the reaction Ru(C2H5)Cp(CO)2* → Ru(cyclo[CCHCHCHCH])(C2H5)(CO)2* + H* on Ru(0001) was studied in RPBE//rev-vdW-DF2 (remark: this method puts whole depositions too far uphill; a ligand is bound by another atom than usual), where its reaction energy (each species adsorbed separately) equals -1.13 eV.